Simulation summary

The reaction O-SiH3* + H2O2 → O-SiH2(OH)* + H2O (oxidant's insertion; following O-H* + SiH3(NiPr2) → O-SiH3* + HNiPr2; the grafted Si is bonded to one O of the surface) on α-cristobalite SiO2(101) surface with a single-silanol density of 4.9 nm⁻² (surface supercell of 1.63 nm²) was studied in rev-vdW-DF2//r²SCAN+rVV10 (remark: not checked against measurements), where its reactant adsorption energy (negative if bound) equals -0.65 eV, its ΔE_rxn from the separated reactants to the separated products equals -4.78 eV, its E_rxn with the gaseous product still adsorbed, relative to the separated reactants equals -5.24 eV and its E_des of the gaseous product equals 0.46 eV.

The reaction GeH4(g) → GeH3* + H* (dissociative adsorption) at the two atoms of one dimer (bare Si and bare Si) on otherwise Br-terminated Si(001)-(2×1) (surface supercell of 2.36 nm²) was studied in rev-vdW-DF2//r²SCAN+rVV10 (remark: not checked against measurements), where its reactant adsorption energy (negative if bound) equals -0.57 eV and its E_rxn (product vs. separated reactants) equals -2.24 eV.

Within ωB97M-V//r²SCAN+rVV10 with a CCSD(T) cluster correction, the reaction H2O(g) → OH* + H* (dissociative adsorption; OH goes to the Si atom and H to the Ge atom) at the two atoms of one dimer (bare Si and bare Ge) on otherwise H-terminated Si(001)-(2×1) (surface supercell of 2.36 nm²) (remark: not checked against measurements) is found to have a reactant adsorption energy (negative if bound) of -0.76 eV and an E_rxn (product vs. separated reactants) of -2.43 eV.

The etch step (*N)2(*NH)Si(CH3) + H2O(g) → (*N)2Si(CH3)(OH)···*NH2 (H2O adding across the Si-N back bond (to *NH)) on (0001)-oriented β-Si3N4 covered by NH2 and NH species at respective areal densities of 6.0 and 6.0 per nm² (in-plane cell area of 1.50 nm²) was studied in RPBE//r²SCAN+rVV10 (remark: not checked against measurements), where its E_ads of the reactant (negative if bound) equals -0.07 eV and its energy of reaction (infinitely separated reactants to product) equals 1.89 eV.